r²SCAN predicts that hexagonal Nb4C2SbS (P-6m2, No. 187) has a NN Nb–C separation of 2.20 Å, a NN Nb–S separation of 2.61 Å and a NN Nb–Sb separation of 2.92 Å.

r2SCAN+U predicts that orthorhombic BaMo6O10 (Pnma, No. 62) has a m_e* along b of 2.4 mₑ, an a-axis electron effective mass of 5.2 mₑ and a c-axis electron effective mass of 10 mₑ.

r2SCAN+U gives orthorhombic ScCrO4 (Fddd, No. 70) a ρ of 3.85 g cm⁻³.

r2SCAN+rVV10 predicts that orthorhombic PtBr2Cl2 (Cmmm, No. 65) has an E_f of -0.48 eV/atom.

r²SCAN predicts that LaNb2N3 (Immm) has an ω_p of 4.36 eV, a root-mean-square Fermi velocity of 4.92 ×10⁵ m/s, a λ × ρ_0 of 13.9 ×10⁻¹⁶ Ω m², a lowest Drude plasma frequency of 3.33 eV, a largest principal value of ω_p of 5.76 eV and a product of bulk resistivity and mean free path (ρ_0λ) along the optimal axis of 8.47 ×10⁻¹⁶ Ω m².

r²SCAN gives NiPd2 (Pnma) a NN Ni–Pd separation of 2.58 Å.

r²SCAN gives tetragonal BaRuZnP (P4/nmm, No. 129) an ε_1 at 633 nm of -2.5 and an imaginary part of the dielectric function at 633 nm of 14.

r²SCAN predicts that orthorhombic LaPtGe2 (Immm, No. 71) has a distance between nearest germanium atoms of 2.46 Å, a NN Pt–Ge separation of 2.52 Å and a NN La–Ge separation of 3.09 Å.